First-principles data

| compound | symmetry | case | functional | result | observed |
|---|---|---|---|---|---|
| GaAlAsSb | R3m | Ge substituting for As, under +0.8% of biaxial strain in the (0001) plane (on the ordered crystal's own axes), 1 in 7 | DFT (PBE) | lattice constant a 4.255 Å; lattice constant c 20.72 Å; mean distance from the doped site to its 4 nearest neighbours 2.505 Å; change in volume per atom 0.393 % | - |
| In2GaSb3 | P3m1 | neutral indium monovacancy (V_{In}) (site 1 of 2), 24-atom supercell, referenced to the pure elements | DFT (PBEsol) | defect formation energy 2.1 eV | - |
| 2H-stannic sulfide | - | two-dimensional (2D) nanosheet, thickness of 2 layers | HSE06 hybrid DFT | calculated smallest direct gap 2.573 eV | bulk SnS2 (CdI2 type (C6), P-3m1): smallest direct gap = 2.88 eV (direct transition, optical absorption) |
| Li4Cl3Br(11-20) surface | R-3m | 3.7 Å slab | DFT (PBE) | electron affinity 1.9 eV | - |
| HfSnO4 | Cmmm | - | DFT (PBEsol) | volume 12 Å³/atom | - |
| NbWS4 | P-6m2 | substitutional chlorine on the sulfur site (Cl_{S}) (next to 3 Nb), 1 out of 16 | PBE+D3(BJ) | lattice constant a 3.220 Å; lattice constant c 12.05 Å; mean distance from the doped site to its 3 nearest neighbours 2.531 Å; change in volume per atom 0.298 % | - |
| GeSiO4 | P21 | neutral Si vacancy, 24-atom cell, from the pure elements | DFT (PBEsol) | defect formation energy 15.1 eV | - |
| LuOs2Si2 | I4/mmm | - | DFT (PBE) | density of states within about 0.2 eV of the Fermi level 0.583 states/eV per atom | - |